Computed values

1. PtV/amorphous ZrO$_{2}$: r2SCAN (remark: a learned potential made the glass) electrode work function (WF) after interface cleavage 4.164 eV, W$_{sep}$ (unrelaxed) 2.979 J m-2
2. Ga3Si on amorphous HfSiO4: r2SCAN (remark: a learned potential made the glass) electrode work function (WF) after interface cleavage 4.173 eV, W$_{sep}$ (unrelaxed) 0.634 J m-2
3. IrPt/amorphous HfO$_{2}$: r2SCAN (remark: a learned potential made the glass) electrode work function (WF) after interface cleavage 5.275 eV, W$_{sep}$ (unrelaxed) 1.599 J m-2
4. crystalline MoTiN$_{2}$/amorphous Al$_{2}$O$_{3}$: r2SCAN (remark: a learned potential made the glass) electrode work function (WF) after interface cleavage 3.173 eV, W$_{sep}$ (unrelaxed) 1.366 J m-2
5. crystalline Nb$_{3}$MoN$_{4}$/amorphous HfO$_{2}$, interfacial oxygen 2 nm⁻²: r2SCAN (remark: a learned potential made the glass) electrode work function (WF) after interface cleavage 4.973 eV, W$_{sep}$ (unrelaxed) 3.741 J m-2
6. crystalline V3WN4 on amorphous ZrO2 with 4.5 O/nm² between them: r2SCAN (remark: a learned potential made the glass) electrode work function (WF) after interface cleavage 6.048 eV
7. crystalline MoZrN$_{2}$/amorphous HfSiO$_{4}$, interfacial oxygen 2 nm⁻²: r2SCAN (remark: a learned potential made the glass) electrode work function (WF) after interface cleavage 4.641 eV, W$_{sep}$ (unrelaxed) 2.847 J m-2
8. crystalline Mo$_{3}$Y/amorphous ZrO$_{2}$: r2SCAN (remark: a learned potential made the glass) electrode work function (WF) after interface cleavage 3.208 eV, W$_{sep}$ (unrelaxed) 4.192 J m-2
9. largely disordered W$_{3}$La/amorphous ZrO$_{2}$: r2SCAN (remark: a learned potential made the glass) electrode work function (WF) after interface cleavage 2.885 eV, W$_{sep}$ (unrelaxed) 3.996 J m-2
10. Cd3Bi on amorphous ZrO2: r2SCAN (remark: a learned potential made the glass) electrode work function (WF) after interface cleavage 3.989 eV, W$_{sep}$ (unrelaxed) 0.477 J m-2
11. Pb$_{3}$Cu/amorphous Al$_{2}$O$_{3}$: r2SCAN (remark: a learned potential made the glass) electrode work function (WF) after interface cleavage 3.845 eV, W$_{sep}$ (unrelaxed) 0.201 J m-2
12. Pt$_{3}$Tc/amorphous Al$_{2}$O$_{3}$: r2SCAN (remark: a learned potential made the glass) electrode work function (WF) after interface cleavage 5.051 eV, W$_{sep}$ (unrelaxed) 1.635 J m-2